Crystal  Symmetry  Functional  m_e* [mₑ]
SnBSe3  P1  r²SCAN+rVV10  0.69
CrPSe2S2  C2/m, monoclinic  r²SCAN+rVV10  0.89
C8H23AgN2O5  P-1  r²SCAN+rVV10  3.60
P2S7  P21/c  r²SCAN+rVV10  1.60
Na2Pb(BO3)2  R-3  DFT-r2SCAN  0.68
Rb2Te2  P-62m  r²SCAN+rVV10  0.28
MgZnV4O10  Amm2  r²SCAN+U  6.40
Sr3SbAs  P2_1/c, monoclinic  r²SCAN+rVV10  0.26
Na2NdYSe4  P2/m  r²SCAN+rVV10  0.54
PmSmHo2N4  P2/m  DFT-r2SCAN  0.16
Na3AlP2  Ibam, orthorhombic  DFT-r2SCAN  0.50
Cs2Cu2SeS  Amm2, orthorhombic  r²SCAN+rVV10  0.38